Computed values

the Mo(CH3)Cl/Mo(321) adsorption system was studied in optB88-vdW//rev-vdW-DF2 (remark: the same calculation in rev-vdW-DF2 missed its lab check), where its formation energy w.r.t. Mo(s) + CH4(g) + HCl(g) + H2(g) equals -1.83 eV.
N adatom on Ru(0001) precovered with 9.8 NH per nm² (in-plane cell area 1.02 nm²) was studied in rev-vdW-DF2 (remark: this method missed its lab check on clean surfaces), where its formation energy relative to NH3(g) and H2(g) equals 0.81 eV and its E_ads − E_ads(clean surface), positive if weaker equals 1.18 eV.
interstitial O in amorphous InGaZnO4 (at a site where it rests at charge 0 as a peroxide ion, with O bonded to Ga at 1.88 Å, Zn at 1.98 Å, and O bonded to Zn at 2.02 Å, In at 2.45 Å, Fermi level at the conduction band minimum, against ½O2) was studied in HISS (remark: a learned potential made the glass; not checked against measurements, and a related check on crystals missed; one site in one model), where its energy of formation for charge state 0 equals 0.87 eV.
CH2C(O)O adsorbed on Ir(111) was studied in RPBE//rev-vdW-DF2 (remark: the same calculation in rev-vdW-DF2 missed its lab check), where its ΔEf (vs. CH4(g), H2O(g), H2(g)) equals 3.68 eV.
Within rev-vdW-DF2, the CHCHCHCHCHO/Rh(111) adsorption system (remark: this method missed its lab check) is found to have a ΔEf (vs. CH4(g), H2O(g), H2(g)) of 4.41 eV.